Computed values

compound	symmetry	functional	E$_{form}$ [eV/atom]
BaLi$_{2}$Te$_{2}$	#139	DFT-PBE	-1.32